With r2SCAN with semicore states, we obtain for an O atom (bonded to 3 Ga at 1.84 to 1.91 Å) in amorphous Ga2O3 (a-Ga2O3) (no defects, quench #7) (remark: such values missed their lab check; a learned potential made the glass) a quadrupole coupling C_Q of ¹⁷O of 5.30 MHz.
With r2SCAN+rVV10, we obtain for one Kr atom in non-crystalline La2Si2O7 (transition state with closest guest–host pair Kr···O at 2.85 Å, in one cell's bottleneck centred 1.67 Å from the nearest atom of the glass without the guest) (remark: a learned potential made the glass; bonds of the glass change; a lower path may be missing; the top is approximate, as no saddle converged) a harmonic wavenumber of the guest with the glass held still (highest mode) of 190 cm-1 and a harmonic wavenumber of the guest with the glass held still (2nd highest mode) of 120 cm-1.